Calculated properties

Crystal & Functional & Remark & Result \\
\hline
reaction Mo(N(CH3)2)3* → Mo(N(CH3)2)2* + N(CH3)2* on Mo(321) & harmonic transition-state theory on optB88-vdW//rev-vdW-DF2 & the same calculation in rev-vdW-DF2 missed its lab check on barriers & log10 of the forward rate constant in s⁻¹ (200 °C) 12.7; log10 of the forward rate constant in s⁻¹ (300 °C) 12.7; log10 of the forward rate constant in s⁻¹ (400 °C) 12.7; log10 of the backward rate constant in s⁻¹ (300 °C, per site at unit coverages) 0.0 \\
CHCHCCHCHO + O → CCHCCHCHO + OH reaction with all species adsorbed on Ru(0001) & harmonic transition-state theory on optB88-vdW//rev-vdW-DF2 & the same calculation in rev-vdW-DF2 missed its lab check on barriers & log10 of the forward rate constant in s⁻¹ (200 °C, per site at unit coverages) -1.4; log10 of the forward rate constant in s⁻¹ (300 °C, per site at unit coverages) 1.2; log10 of the forward rate constant in s⁻¹ (400 °C, per site at unit coverages) 3.0; log10 of the backward rate constant in s⁻¹ (300 °C, per site at unit coverages) 4.9 \\